Simulation summary

| Crystal | Functional | Remark | Result |
|---|---|---|---|
| bare wurtzite ZnO(10-10) | HSE06//r2SCAN+rVV10 | a thin slab's edges, which may be those of its other face | valence band edge position vs. vacuum -6.70 eV; conduction band minimum relative to the vacuum level -4.16 eV |
| Si(111), with one F on each top Si atom | r2SCAN+rVV10 | an idealized termination; a thin slab's edges, which may be those of its other face | valence band maximum relative to the vacuum level -6.69 eV; conduction band minimum relative to the vacuum level -5.53 eV |
| amorphous SiO2 with 4.1 OH per nm² | HSE06//r2SCAN+rVV10 | one small patch, and a learned potential made the glass; the surface is metastable, as it has a lower form; a thin slab's edges, which may be those of its other face | valence band edge position vs. vacuum -9.09 eV; conduction band minimum relative to the vacuum level -1.75 eV |
| bare bixbyite Y2O3(111) | HSE06//r2SCAN+rVV10 | a thin slab's edges, which may be those of its other face | valence band edge position vs. vacuum -6.37 eV; conduction band minimum relative to the vacuum level -1.99 eV |